Computed values

Compound, Symmetry, System, lab value, Method, Remark, Formation energy from the elements [eV/atom]
Al₂Ag₃La, P6/mmm, -, -, HSE06, -, -0.29
RuCu, Pm-3m, -, -, optB86b-vdW, -, 0.46
Zn₃Cd₃SeTe₅, P2/m, -, -, LDA, -, -0.18
MoTiN₂, P4/mmm, -, -, optB88-vdW, -, -1.36
Sn₂CuSrGe, I4mm, -, -, PBEsol, -, -0.37
ZnSn2Se3, I4/mmm, -, -, LDA, -, -0.37
SbSeO, I4/mmm, -, -, mBEEF, -, -0.65
In₄Au₃CuLa₂, P4̄m2, -, -, SCAN+rVV10, doubtful: it includes the strain energy of another functional's geometry, -0.70
TiCaP₂O₈, C2/m, -, -, PBEsol, -, -2.80
Mn3FeIr12, Im-3m, -, -, MACE-MPA-0 (machine-learned potential), -, -0.15
Ti₂InYO₇, Imma, -, -, r2SCAN+rVV10, -, -3.17
LaPt2Ge2, P4/nmm, -, -, optB88-vdW, doubtful: it includes the strain energy of another functional's geometry, -0.89
TiCoNi2Al4, P4/mmm, -, -, MS-B86bl, -, -0.51
CoRu₆Si₇, P4/mmm, -, -, MACE-MPA-0 (machine-learned potential), -, -0.60
VCo₂Si₂, I4/mmm, -, -, LAK, doubtful: it includes the strain energy of another functional's geometry, -0.10
AuNiBa₄, C2/m, -, -, r2SCAN, -, -0.23
C₁₇H₁₅PO₄, P1, -, -, MS-PBEl, doubtful: it includes the strain energy of another functional's geometry, -0.24
Sc2Mn4SiGeC2, Amm2, -, -, r2SCAN, -, -0.44
V₂W₂Se₃Te₅, P3m1, -, -, optB88-vdW, doubtful: it includes the strain energy of another functional's geometry, -0.28
InBSb2, P3m1, -, -, RPA@r2SCAN, -, 0.29
AlGaO₃, Cmcm, -, -, AM05, doubtful: it includes the strain energy of another functional's geometry, -2.25
CaTeO₃, P2₁/c, -, "CaTeO3 (phase not stated): formation enthalpy = -1123 kJ/mol, or -2.328 eV/atom", SCAN+rVV10, doubtful: it includes the strain energy of another functional's geometry, -2.20
TiSHCl, R3m, -, -, r2SCAN, doubtful: it includes the strain energy of another functional's geometry, -1.24
SnGeAs4Se8, -, sheet, -, r2SCAN, doubtful: it includes the strain energy of another functional's geometry, -0.12